First-principles data

marcasite iron disulfide (space group Pnnm), temperature: 600, doping: 21 by DFT (r2SCAN) => theoretical E$_{g}$ with SOC (negative values indicate band overlap) 1.33 eV
NaBa$_{4}$Sb$_{3}$O (space group I4/mcm) by r²SCAN+rVV10 => theoretical band-gap energy 0.89 eV
Li$_{2}$ZnGe$_{3}$ (space group P3m1) by DFT (r2SCAN) => mass per unit volume 4.83 g/cm3, decomposition energy ΔE$_{d}$ (compound minus competing phases) 38 meV/atom, E$_{coh}$ per atom 2.93 eV per atom, Fermi-level density of states 0.16 per eV per atom
famatinite-type Cu$_{3}$SbSe$_{4}$ by DFT (r2SCAN) => mass per unit volume 5.76 g/cm3, decomposition energy ΔE$_{d}$ (compound minus competing phases) -13 meV/atom, E$_{coh}$ per atom 3.28 eV per atom, Fermi-level density of states 0.24 per eV per atom [measured: density 6 g/cm³ (298 K, pycnometric)]
HgZnI4 (space group P21/m) by HSE06+D3 => net magnetization 0.00 Bohr magnetons per atom
Mg$_{6}$SbPN$_{2}$ (space group P4/mmm) by DFT (r2SCAN) => ΔE$_{f}$ -0.80 eV per atom
LaSn (space group Cmcm) by phonons alone in r²SCAN, at 300 K => electron λ$_{mfp}$ (300 K, r2SCAN) 4.7 nm
RbLiSn$_{2}$O$_{3}$ (space group R-3c) by r²SCAN+rVV10 => conduction-band density of states effective mass 3.00 m0, minimum directional electron effective mass 0.55 m0, largest principal value of the conduction-band effective mass tensor 0.87 m0, energy of the next band above the CBM at the same k-point, relative to the CBM 0.70 eV, DOS effective mass m$_{d}$* for holes 0.47 m0, lowest hole effective mass in any crystal direction 0.35 m0
RaMg(CO3)2 (space group R-3m) by DFT (r2SCAN) => ΔE$_{f}$ -2.31 eV per atom
monoclinic double perovskite Sr$_{2}$LuTaO$_{6}$ by DFT (r2SCAN) => mass per unit volume 7.56 g/cm3, decomposition energy ΔE$_{d}$ (compound minus competing phases) -59 meV/atom, E$_{coh}$ per atom 6.77 eV per atom
Y$_{2}$AlGe$_{2}$ (space group Immm) by DFT (r2SCAN) => ΔE$_{f}$ -0.82 eV per atom
CeNH (space group P4/nmm) by DFT (r2SCAN) => net magnetization 0.00 Bohr magnetons per atom
Cs$_{2}$RbYF$_{6}$ (space group Fm-3m) by hybrid DFT (HSE06) => net magnetization 0.00 Bohr magnetons per atom
yttrium amide (space group P-1) by r²SCAN+D3 => mean atomic volume 11.0 Å^3/atom
MgRh$_{6}$P$_{4}$ (space group P-6m2) by anisotropic Eliashberg theory in PBEsol => anisotropic Eliashberg T$_{c}$ 0.9 K
Mg(OH)F (space group Pmn21) by hybrid DFT (HSE06) => ΔE$_{f}$ -2.51 eV per atom
ordered W$_{0.5}$Mo$_{0.5}$O$_{3}$ (space group Pc) by r²SCAN+rVV10 => ΔE$_{f}$ -2.21 eV per atom
BaInSn (space group P3m1) by DFT (r2SCAN) => phonon-limited resistivity at room temperature along the most conductive direction (r2SCAN) 91.10 μΩ-cm, ratio of the largest to the smallest principal resistivity calculated with r2SCAN 1.21, phonon-limited electrical resistivity at 77 K from the Ziman formula 22.73 μΩ-cm, temperature coefficient of the phonon-limited resistivity at room temperature in r2SCAN 0.34 % per K, electron transport lifetime τ$_{tr}$ at room temperature (Drude model, r2SCAN) 5.0 fs, plasma energy ħω_p (r2SCAN) 3.17 eV
K2CoIO6 (space group R3) by r²SCAN+rVV10 => theoretical band-gap energy 2.01 eV
Na$_{3}$OCl (space group Pm-3m) by HSE06+D3 => theoretical band-gap energy 3.79 eV
wurtzite-derived zinc antimony nitride by r²SCAN+rVV10 => ΔE$_{f}$ -0.03 eV per atom
BaIn2Se4 (space group Pnma) by r²SCAN+rVV10 => ΔE$_{f}$ -1.21 eV per atom
NaPdCd2 (space group Cmcm) by DFT (r2SCAN) => theoretical band-gap energy 0.00 eV
Hf$_{3}$Zr$_{3}$N (space group R3) by DFT (r2SCAN) => mass per unit volume 9.72 g/cm3, decomposition energy ΔE$_{d}$ (compound minus competing phases) 15 meV/atom, E$_{coh}$ per atom 6.45 eV per atom, Fermi-level density of states 0.76 per eV per atom